First-principles data

[ωB97X-D3(BJ)] gaseous SeBr4, name: selenium tetrabromide: Hirshfeld charge on the Se atom = 0.41 e, least positive Hirshfeld charge on one Br atom = -0.25 e, most positive Hirshfeld charge on one Br atom = 0.04 e
[ωB97X-D3(BJ)] gaseous SeI2⁻, doublet, anion of: selenium diiodide: Hirshfeld charge on the Se atom = -0.23 e, Hirshfeld charge on each I atom = -0.38 e, Hirshfeld spin population on the Se atom = 0.56, Hirshfeld spin population on each I atom = 0.22
[ωB97X-D3(BJ)] gaseous SeBr2⁻, doublet, anion of: selenium dibromide: Hirshfeld charge on the Se atom = -0.16 e, Hirshfeld charge on each Br atom = -0.42 e, Hirshfeld spin population on the Se atom = 0.70, Hirshfeld spin population on each Br atom = 0.15
[ωB97X-D3(BJ)] gaseous SeBr4⁻, doublet, anion of: selenium tetrabromide: Hirshfeld charge on the Se atom = 0.22 e, least positive Hirshfeld charge on one Br atom = -0.33 e, most positive Hirshfeld charge on one Br atom = -0.28 e, Hirshfeld spin population on the Se atom = 0.42, lowest Hirshfeld spin population on one Br atom = 0.11, highest Hirshfeld spin population on one Br atom = 0.18
[ωB97X-D3(BJ)] gaseous Se(SiMe3)⁺, triplet, cation of: (trimethylsilyl)selenium: Hirshfeld charge on the Se atom = 0.49 e, Hirshfeld charge on the trimethylsilyl ligand = 0.51 e, Hirshfeld spin population on the Se atom = 1.85, Hirshfeld spin population on the trimethylsilyl ligand = 0.14
[ωB97X-D3(BJ)] gaseous SeMeBr, name: bromo(methyl)selenium: Hirshfeld charge on the Se atom = 0.06 e, Hirshfeld charge on the methyl ligand = 0.03 e, Hirshfeld charge on the Br atom = -0.09 e
[ωB97X-D3(BJ)] gaseous SeCl(OMe)⁺, doublet, cation of: chloro(methoxo)selenium: Hirshfeld charge on the Se atom = 0.67 e, Hirshfeld charge on the Cl atom = 0.14 e, Hirshfeld charge on the methoxo ligand = 0.18 e, Hirshfeld spin population on the Se atom = 0.63, Hirshfeld spin population on the Cl atom = 0.13, Hirshfeld spin population on the methoxo ligand = 0.24
[ωB97X-D3(BJ)] gaseous SeCl, name: selenium monochloride: Hirshfeld charge on the Se atom = 0.06 e, Hirshfeld charge on the Cl atom = -0.06 e, Hirshfeld spin population on the Se atom = 0.86, Hirshfeld spin population on the Cl atom = 0.14
[ωB97X-D3(BJ)] gaseous Se(NEtMe)(OH)⁺, doublet, cation of: (ethylmethylamido)(hydroxo)selenium (remark: the ion is at best metastable): Hirshfeld charge on the Se atom = 0.51 e, Hirshfeld charge on the ethylmethylamido ligand = 0.46 e, Hirshfeld charge on the hydroxo ligand = 0.03 e, Hirshfeld spin population on the Se atom = 0.40, Hirshfeld spin population on the ethylmethylamido ligand = 0.56, Hirshfeld spin population on the hydroxo ligand = 0.04
[ωB97X-D3(BJ)] gaseous SeOF4⁺, doublet, cation of: tetrafluorooxoselenium: Hirshfeld charge on the Se atom = 0.94 e, Hirshfeld charge on the O atom = 0.09 e, least positive Hirshfeld charge on one F atom = -0.03 e, most positive Hirshfeld charge on one F atom = 0.02 e, Hirshfeld spin population on the Se atom = 0.02, Hirshfeld spin population on the O atom = 0.91
[ωB97X-D3(BJ)] gaseous SeO2Cl⁺, singlet, rearranged, cation of: chlorodioxoselenium: Hirshfeld charge on the Se atom = 0.93 e, least positive Hirshfeld charge on one O atom = -0.10 e, most positive Hirshfeld charge on one O atom = -0.07 e, Hirshfeld charge on the Cl atom = 0.24 e
[ωB97X-D3(BJ)] gaseous SeH(iPr)⁻, doublet, in loosely held pieces, anion of: hydrido(isopropyl)selenium (remark: the ion is at best metastable): Hirshfeld charge on the Se atom = -0.80 e, Hirshfeld spin population on the Se atom = 0.01
[ωB97X-D3(BJ)] gaseous SeHMe⁺, doublet, cation of: hydrido(methyl)selenium: Hirshfeld charge on the Se atom = 0.62 e, Hirshfeld charge on the lone H on the central Se = 0.13 e, Hirshfeld charge on the methyl ligand = 0.26 e, Hirshfeld spin population on the Se atom = 0.89, Hirshfeld spin population on the lone H on the central Se = 0.02, Hirshfeld spin population on the methyl ligand = 0.09
[ωB97X-D3(BJ)] gaseous SeH(NHMe)⁻, doublet, in loosely held pieces, anion of: hydrido(methylamido)selenium: Hirshfeld charge on the Se atom = -0.77 e, Hirshfeld spin population on the Se atom = 0.00
[ωB97X-D3(BJ)] gaseous Se(SiMe3), name: (trimethylsilyl)selenium: Hirshfeld charge on the Se atom = -0.12 e, Hirshfeld charge on the trimethylsilyl ligand = 0.11 e, Hirshfeld spin population on the Se atom = 0.91, Hirshfeld spin population on the trimethylsilyl ligand = 0.09
[ωB97X-D3(BJ)] gaseous SeF⁻, singlet, anion of: selenium monofluoride: Hirshfeld charge on the Se atom = -0.68 e, Hirshfeld charge on the F atom = -0.32 e
[ωB97X-D3(BJ)] gaseous SeF6, name: selenium hexafluoride: Hirshfeld charge on the Se atom = 0.75 e, Hirshfeld charge on each F atom = -0.12 e
[ωB97X-D3(BJ)] gaseous SeHCl⁺, doublet, cation of: chlorohydridoselenium: Hirshfeld charge on the Se atom = 0.64 e, Hirshfeld charge on the H atom = 0.14 e, Hirshfeld charge on the Cl atom = 0.23 e, Hirshfeld spin population on the Se atom = 0.74, Hirshfeld spin population on the H atom = 0.01, Hirshfeld spin population on the Cl atom = 0.24
[ωB97X-D3(BJ)] gaseous Se(SH)2⁻, doublet, anion of: bis(sulfanyl)selenium: Hirshfeld charge on the Se atom = -0.27 e, Hirshfeld charge on each sulfanyl ligand = -0.36 e, Hirshfeld spin population on the Se atom = 0.52, Hirshfeld spin population on each sulfanyl ligand = 0.24
[ωB97X-D3(BJ)] gaseous SeOBr, name: bromooxoselenium: Hirshfeld charge on the Se atom = 0.36 e, Hirshfeld charge on the O atom = -0.28 e, Hirshfeld charge on the Br atom = -0.08 e, Hirshfeld spin population on the Se atom = 0.53, Hirshfeld spin population on the O atom = 0.42, Hirshfeld spin population on the Br atom = 0.05
[ωB97X-D3(BJ)] gaseous SeO2Br⁻, singlet, anion of: bromodioxoselenium: Hirshfeld charge on the Se atom = 0.37 e, Hirshfeld charge on each O atom = -0.45 e, Hirshfeld charge on the Br atom = -0.47 e
[ωB97X-D3(BJ)] gaseous Se(SiMe3)F⁺, doublet, cation of: fluoro(trimethylsilyl)selenium: Hirshfeld charge on the Se atom = 0.55 e, Hirshfeld charge on the trimethylsilyl ligand = 0.51 e, Hirshfeld charge on the F atom = -0.06 e, Hirshfeld spin population on the Se atom = 0.84, Hirshfeld spin population on the trimethylsilyl ligand = 0.06, Hirshfeld spin population on the F atom = 0.10
[ωB97X-D3(BJ)] gaseous SeOF3, name: trifluorooxoselenium: Hirshfeld charge on the Se atom = 0.72 e, Hirshfeld charge on the O atom = -0.28 e, least positive Hirshfeld charge on one F atom = -0.16 e, most positive Hirshfeld charge on one F atom = -0.12 e, Hirshfeld spin population on the Se atom = 0.34, Hirshfeld spin population on the O atom = 0.17
[ωB97X-D3(BJ)] gaseous SeCl(NHMe)⁻, doublet, in loosely held pieces, anion of: chloro(methylamido)selenium: Hirshfeld charge on the Se atom = -0.19 e, Hirshfeld charge on the Cl atom = -0.75 e, Hirshfeld spin population on the Se atom = 0.59, Hirshfeld spin population on the Cl atom = 0.00
[ωB97X-D3(BJ)] gaseous SeO3, name: selenium trioxide: Hirshfeld charge on the Se atom = 0.80 e, Hirshfeld charge on each O atom = -0.27 e